Calculated properties

## TeAsBr [C2/m]
r2SCAN+D3(BJ) results
heat of formation: -0.32 eV atom⁻¹

## K2Ag [P6/mmm]
r2SCAN results
heat of formation: 0.22 eV atom⁻¹

## LiCu2SbSe4 [I-42m]
r2SCAN results
heat of formation: -0.46 eV atom⁻¹

## Pd5Si3 [Cmmm]
r2SCAN results
heat of formation: -0.42 eV atom⁻¹

## La3RhAl3Sn2 [P-62m]
PBEsol results
heat of formation: -0.73 eV atom⁻¹

## Pd6NiAl2 [Fmmm]
r2SCAN+rVV10 results
remark: doubtful: it includes the strain energy of another functional's geometry
heat of formation: -0.57 eV atom⁻¹

## SnSb2O6 [C2/c]
SOGGA11 results
heat of formation: -0.94 eV atom⁻¹

## Tl3VF7 [Cm]
PBE+U results
heat of formation: -2.56 eV atom⁻¹

## Hf2ZnO [Cmcm]
N12 results
remark: doubtful: it includes the strain energy of another functional's geometry
heat of formation: -1.25 eV atom⁻¹

## RhFe [I41/amd]
r2SCAN results
heat of formation: -0.07 eV atom⁻¹

## YCoIn [C2/m]
r2SCAN+rVV10 results
remark: doubtful: it includes the strain energy of another functional's geometry
heat of formation: -0.28 eV atom⁻¹

## Ta3PdAu2 [P4/mmm]
PBEsol results
heat of formation: -0.16 eV atom⁻¹

## Pd7Ag4 [C2/m]
SevenNet-l3i5 (machine-learned potential) results
heat of formation: -0.03 eV atom⁻¹

## IrPt4Ni3 [I4/mmm]
r2SCAN+rVV10 results
heat of formation: -0.05 eV atom⁻¹

## Al6MoO12 [R-3]
LDA results
remark: doubtful: it includes the strain energy of another functional's geometry
heat of formation: -3.04 eV atom⁻¹

## TiNb5Al2 [P-4m2]
r2SCAN results
heat of formation: -0.23 eV atom⁻¹

## CsRb2IrO4 [I-4m2]
HSE06 results
heat of formation: -1.16 eV atom⁻¹

## BaAl2B2O7 [Cmcm]
HSE06 results
heat of formation: -2.99 eV atom⁻¹

## In6AlP5Sb2 [R3m]
PBEsol results
heat of formation: -0.13 eV atom⁻¹

## B3AlSb3As [Pmm2]
SCAN+rVV10 results
heat of formation: 0.26 eV atom⁻¹

## Ni2Cu3 [Immm]
LDA results
remark: doubtful: it includes the strain energy of another functional's geometry
heat of formation: 0.04 eV atom⁻¹

## Al7P2AsSb4 [R3m]
PBEsol results
heat of formation: -0.22 eV atom⁻¹

## AuHg2GaS4 [I-42m]
PBEsol results
heat of formation: -0.30 eV atom⁻¹

## Ag2P2S7 [C2/m]
r2SCAN results
heat of formation: 0.01 eV atom⁻¹